DFT results

crystal; symmetry; case; functional; density of electronic states g(E) within roughly 0.2 eV on either side of the Fermi level [states/eV per atom]
LuSn2; -; (001) film, about 8 Å thick, with Sc for the outermost Lu; r²SCAN; 0.479
tetragonal TiMoVO6 (titanium molybdenum vanadium oxide); P42nm; (100) face, t_film = 4.7 Å; DFT-LDA; 0.614